{"compound": "AgHg2InTe4", "space_group": "I-42m", "system": "Li substituting for Hg, 1 in 8", "method": "r2SCAN", "remark": "doubtful", "substitutional energy [eV]": -1.14}
{"compound": "stannite Cu₂ZnGeTe₄", "system": "vanadium substitutional on Ge, 1 in 5", "method": "r2SCAN+rVV10", "remark": "doubtful: the moment doesn't fit the electron count, so bands are partly filled on this k-mesh", "total magnetization of the cell [Bohr magnetons]": 1.75, "maximum local spin moment [Bohr magnetons]": 2.096}
{"compound": "monoclinic Ta₂Pd₄Au₃", "space_group": "C2/m, no. 12", "method": "MS1", "remark": "doubtful: it includes the strain energy of another functional's geometry", "enthalpy of formation [eV atom⁻¹]": -0.41}
{"compound": "orthorhombic CaVO₃(1 0 0)", "space_group": "Pnma, no. 62", "system": "5.3 Å film", "method": "r2SCAN", "avg. NN distance rNN [Å]": 1.908, "extent of the slab's atomic coordinates along the surface normal [Å]": 4.495, "shortest nearest-neighbor distance [Å]": 1.740}
{"compound": "rhombohedral RhBO₃", "space_group": "R3̄c, no. 167", "system": "Pt(Rh), 1 in 8", "method": "AM05", "total magnetization of the cell [Bohr magnetons]": 0.925, "maximum local spin moment [Bohr magnetons]": 0.359}
{"compound": "monoclinic CdSnGe₂O₆(0 1 0)", "space_group": "C2/c, no. 15", "system": "10.0 Å film", "method": "r2SCAN", "remark": "doubtful: it includes the strain energy of another functional's geometry", "surface energy per unit area [J/m2]": 0.48}
{"compound": "tetragonal PtPd₅Ag₄", "space_group": "P4/mmm, no. 123", "system": "Ni(Pd) (site 1 of 3), 1 in 20", "method": "PET-OMat-S (machine-learned potential)", "substitutional energy [eV]": 0.69}
{"compound": "MgAgSn", "space_group": "F-43m", "method": "BEEF-vdW", "electronic density of states near the Fermi level (within about 0.4 eV) [states/eV per atom]": 0.366}
{"compound": "rhombohedral ZrV₃C₄", "space_group": "R3̄m, no. 166", "system": "Vac(C)⁰ (next to 3 V and 3 Zr), 32-atom cell", "method": "r2SCAN", "mean outward NN displacement Δr around the defect [Å]": 0.076, "largest displacement magnitude among host-lattice atoms [Å]": 0.130}
{"compound": "Zn2Sn2BiAsSb2", "space_group": "P1", "method": "AM05", "electronic density of states near the Fermi level (within about 0.4 eV) [states/eV per atom]": 0.074, "E_mix (ref. ZnSnAsSb and ZnSnBiSb, both Cc) [meV/atom]": 6.677}
{"compound": "orthorhombic MnFe₆CoB₄", "space_group": "Cmm2, no. 35", "system": "V(B)⁰ (next to 2 B and 8 Fe), 36-atom cell", "method": "r2SCAN+rVV10", "electronic density of states near the Fermi level (within about 0.4 eV) [states/eV per atom]": 0.515, "spin polarisation in the vicinity of the Fermi level [%]": -33.83, "total magnetization of the cell [Bohr magnetons]": 55.36, "maximum local spin moment [Bohr magnetons]": 2.807}
{"compound": "orthorhombic Ga₆PAs₅", "space_group": "Pmm2, no. 25", "system": "Fe(Ga) (site 1 of 4), 1 in 24", "method": "r2SCAN", "unit-cell parameter a [Å]": 3.978, "lattice constant b [Å]": 11.95, "c-axis lattice parameter [Å]": 5.624, "mean dopant–neighbour distance over the 4 closest atoms [Å]": 2.409, "atomic volume change ΔΩ/Ω0 [%]": -0.069}